DFT results

Within r²SCAN, WFeB (Pnma) is found to have a formation energy from the elements of -0.31 eV per atom.

CrFeGd₂O₆ double perovskite was studied in r²SCAN+U, where its shear modulus G equals 94 GPa and its E equals 242 GPa.

MoTa₂O₇ (P1) was studied in r²SCAN+U+rVV10, where its theoretical density equals 8.02 g cm⁻³ and its formation energy with respect to competing phases equals 33 meV per atom.

Mn₂NF (C2/m) was studied in r²SCAN, where its formation energy from the elements equals -1.30 eV per atom.